1. NiAl(110) slab, initially bare, with I surface coverage of 4.3 atoms per square nanometre, removal of one surface atom as AlI3(g), 0.92 nm² cell: r²SCAN+rVV10 (remark: not checked against measurements; an upper bound) energy required for removal at the least strongly held site found, any ligands being taken from the surface 5.29 eV
2. substitutional F at the O site in low-density amorphous InGaZnO₄ (ρ = 5.24 g/cm³), at an O site originally bonded to Ga at 1.84 Å, Ga at 1.84 Å, Zn at 2.04 Å, Fermi level at the conduction band minimum, against ½F2 and ½O2: DD-PBE0 (remark: a learned potential made the glass; not checked against measurements; one site in one model; the ion has left its site, so it's more like an interstitial near a neutral vacancy) formation energy in charge state -1 0.06 eV
3. reaction Sc(Me-amd)3(g) + 2 [AlCl3]2(g) + 4 H2(g) → Al3Sc(s) + Al(Me-amd)Cl2(g) + 2 CH3CHNCH3(g) + 2 HCN(g) + 10 HCl(g), Me-amd: N,N'-dimethylacetamidinate: RPBE//rev-vdW-DF2 (remark: this method missed its lab check, putting depositions too far uphill) electronic energy change of the reaction, ΔE 14.77 eV, ΔrG at 200 °C, pi = 1 bar for every gas 8.52 eV, ΔrG at 300 °C, pi = 1 bar for every gas 7.33 eV, ΔrG at 400 °C, pi = 1 bar for every gas 6.15 eV
4. amorphous ternary oxide containing indium and zinc in a mole ratio of 1 to 3, O atom (bonded to 2 In and 1 Zn at 1.94 to 2.16 Å), defect-free, quenched sample 2: r²SCAN with semicore states (remark: such values missed their lab check; a learned potential made the glass) nuclear quadrupole coupling constant C_Q of ¹⁷O 4.48 MHz
5. gaseous SiH3(NSi2H6), name: trisilylamine (TSA): r²SCAN-D4//ωB97X-D3(BJ) (remark: not checked against measurements; the ion is at best metastable) EA (adiabatic) -0.47 eV, VDE of the anion 1.21 eV
6. Al5/Pt(111), lowest flat-lying form: r²SCAN+rVV10 (remark: the program warned about an electronic state) d_min(Al-Al) in the cluster 2.78 Å, shortest distance to a surface Pt atom 2.40 Å, Bader net charge on the supported cluster (positive = electron-deficient) 6.99 e, net spin magnetisation of the cluster by Hirshfeld partitioning 0.0 Bohr magnetons, E_adh (vs. isolated cluster at its as-adsorbed geometry, positive if bound) 18.53 eV
7. MeSO3H adsorbed on amorphous Al2O3 with 7.2 OH per nm², coverage 0.90 per nm², reacted: split into CH3SO3 (on Al) and H (on O), 1 O-H bond opened: HSE06-D3//r²SCAN+rVV10 (remark: not checked against measurements; one small patch, and a learned potential made the glass; the surface is metastable, as it has a lower form; other products may be lower) adsorption energy of the reacted state relative to the gas-phase molecule (negative if exothermic) -2.28 eV
8. amorphous InGaZnO_x (In/Ga/Zn molar ratio 4/2/3), O atom (bonded to 2 In and 1 Ga; 3.33 Å from the defect) at an O vacancy (charge 0; the missing O was bonded to 2 In and 2 Ga; nearest metals Ga at 1.5 Å, Ga at 1.9 Å, In at 2.4 Å, In at 2.5 Å and Zn at 3.5 Å): LAK on r²SCAN geometries (remark: such values missed their lab check; a learned potential made the glass; it may ionize in a larger cell) nuclear quadrupole coupling constant C_Q of ¹⁷O 4.89 MHz